First-principles data

- monoclinic CuBa₂Si₂O₇, V(Ba) (q = 0), 24-atom cell, μi = μi(pure element): optPBE-vdW (remark: doubtful: it includes the strain energy of another functional's geometry) formation energy E_f 9.02 eV